* trigonal Ru2BiO6 [P-31m], neutral native Bi interstitial, 27-atom cell, from the pure elements: r2SCAN ΔEf 1.1 eV
* AuIn [P63/mmc]: HSE06 atomic volume 22 A^3/atom
* triclinic Zr2Sn3S5Se5 [P1], substitutional Cl impurity at the S site (site 1 of 5), 1 in 10: rVV10 density of electronic states g(E) within roughly 0.4 eV on either side of the Fermi level 0.183 states/eV per atom
* chalcopyrite ZnSiAs2, substitutional Au impurity at the Zn site, 1 in 16: AM05 computed max. energy gap near EF 1.028 eV, computed energy gap between occupied and unoccupied states 0.000 eV; vs experiment: undoped ZnSiAs2 (chalcopyrite, I-42d): band gap 1.74 eV (298 K, pseudodirect)
* La3GeS2 [P-3m1], (11-20) surface, 10.6 Å film: LDA computed band gap 0.0 eV
* trigonal TiCo6Si6 [P-31m], substitutional Ga impurity at the Si site (site 1 of 3), 1 in 18: PBEsol (remark: doubtful) total spin moment per cell 1.468 μ_B
* Cu2Sb-type MnAlGe [P4/nmm], substitutional Co impurity at the Al site, 1 in 8: PBEsol+DMFT long-time d-shell moment in the paramagnet (maximum over sites) 2.206 μ_B, largest instantaneous d-electron local moment 2.741 μ_B
* Hf3Ti4C2N5 [R3m]: optB88-vdW density of electronic states g(E) within roughly 0.4 eV on either side of the Fermi level 0.343 states/eV per atom
* hexagonal Y3CoAl3Sn2 [P-62m], (10-10) facet, 18.6 Å film: HSE06 E_vac − EF 3.6 eV
* MnAu5In [P4/mmm], neutral Mn vacancy, 28-atom cell: r2SCAN density of electronic states g(E) within roughly 0.4 eV on either side of the Fermi level 0.359 states/eV per atom, DOS spin polarization near EF -7.07 %, total spin moment per cell 14 μ_B, largest single-site spin moment (m_max) 4.484 μ_B
* Sc3CoAu2 [P4/mmm], Zn substituting for Au, 25% Zn: PBEsol density of electronic states g(E) within roughly 0.4 eV on either side of the Fermi level 0.737 states/eV per atom, DOS spin polarization near EF 2.23 %, largest single-site spin moment (m_max) 0.718 μ_B
* Pd7ZnSb2As2 [I4/mmm], (001) surface, 14.9 Å film: HSE06 (remark: doubtful: it includes the strain energy of another functional's geometry) surface energy 1.2 J m⁻²
* trigonal NbCoTe2 [P3m1], sheet, 1 layer: TM (remark: doubtful) CBM depth below vacuum 4.4 eV
* orthorhombic Ir3B2 [Fdd2]: LDA (remark: doubtful: it includes the strain energy of another functional's geometry) ΔEf -0.1 eV/atom
* monoclinic BaMg4In8 [C2/m]: GAM density of electronic states g(E) within roughly 0.4 eV on either side of the Fermi level 0.418 states/eV per atom
* monoclinic Ag2In3 [C2/m], (100) facet, 4.5 Å film: rev-vdW-DF2 computed band gap 0.0 eV